[DFT (PBEsol)] antipolar orthorhombic (Pbca) Hf0.5Zr0.5O2 with Lu on 6.25% of the cation sites and compensating vacancies on 1.56% of the O sites, clamped to the polar phase's (001) plane at +2% biaxial strain, in its own lowest orientation, one quasi-random Hf15Zr15Lu2O63 cell (remark: not checked against measurements): computed band gap (counting any defect levels) = 3.5 eV
[HSE06 on r2SCAN+rVV10 geometries] polar orthorhombic (Pca21) HfO2 with Al on 6.25% of the cation sites and W on 3.12% of the cation sites, cell relaxed to zero stress, single Hf29Al2WO64 SQS, all units switched together through Pbcm, oxygen penetrating the cation planes: computed band gap (at the transition state) = 4.1 eV
[DFT-LDA] m-phase HfO2 (P21/c) containing yttrium at 6.25% and tungsten at 3.12% of all cations, fully relaxed Hf29Y2WO64 supercell, one special quasi-random structure (remark: not checked against measurements): computed band gap (counting any defect levels) = 2.4 eV
[DFT (PBEsol)] antipolar orthorhombic (Pbca) HfO2 with Y on 3.12% of the cation sites and P on 3.12% of the cation sites, stress-free, one quasi-random Hf30YPO64 cell (remark: not checked against measurements): computed band gap (counting any defect levels) = 4.0 eV
[r2SCAN meta-GGA] polar orthorhombic (Pca21) Hf0.5Zr0.5O2 with Ga on 3.12% of the cation sites and P on 3.12% of the cation sites, fully relaxed Hf15Zr15GaPO64 supercell, one special quasi-random structure (remark: not checked against measurements): computed band gap (counting any defect levels) = 4.4 eV
[HSE06 on r2SCAN+rVV10 geometries] polar orthorhombic (Pca21) Hf0.5Zr0.5O2, (011) epitaxial film, biaxial strain of -2%, alloy modelled by one Hf16Zr16O64 SQS, spatially uniform switching where the spacer layers turn polar and the polar layers turn into spacers: computed band gap (at the transition state) = 5.9 eV
[HSE06 on r2SCAN+rVV10 geometries] 8-formula-unit BaTiO3 perovskite supercell with 6 Pb substituted for Ba, single quasirandom supercell with P4mm symmetry at zero stress (remark: not checked against measurements): computed band gap = 2.9 eV
[HSE06 on r2SCAN+rVV10 geometries] m-phase ZrO2 (P21/c) containing yttrium at 6.25% and niobium at 6.25% of all cations, in-plane lattice fixed to the polar phase's (001) plane at +2% biaxial strain, most stable orientation of this phase, one Zr28Y2Nb2O64 special quasirandom structure (remark: not checked against measurements): computed band gap (counting any defect levels) = 4.6 eV
[HSE06 on r2SCAN+rVV10 geometries] Si-doped wurtzite Zn0.67Mg0.33O with Si on 4.17% of cation sites and charge-compensating vacancies on 4.17% of cation sites, zero pressure, single Zn28Mg16Si2O48 SQS realization, lowest switching path found with all atoms free to move independently, 48 f.u.: computed band gap (at the transition state) = 3.1 eV
[HSE06 on r2SCAN+rVV10 geometries] antiparallel bilayer CdBr2 with AbC AcB stacking, atomic planes listed from the bottom, A/B/C for anions and a/b/c for cations (remark: not checked against measurements): computed band gap = 4.3 eV
[HSE06 on r2SCAN+rVV10 geometries] layered hexagonal (held flat) Al0.67Sc0.33N with C on 2.08% of the anion sites and O on 2.08% of the anion sites, fully relaxed Al32Sc16CN46O supercell, one special quasi-random structure (remark: this method missed its lab check): computed band gap (counting any defect levels) = 2.4 eV
[r2SCAN meta-GGA] polar orthorhombic (Pca21) HfO2 with Al on 12.5% of the cation sites and compensating vacancies on 3.12% of the O sites, in-plane lattice fixed to the polar phase's (001) plane at +2% biaxial strain, most stable orientation of this phase, one Hf28Al4O62 special quasirandom structure (remark: not checked against measurements; the best-oriented polar phase is strongly distorted): computed band gap (counting any defect levels) = 4.4 eV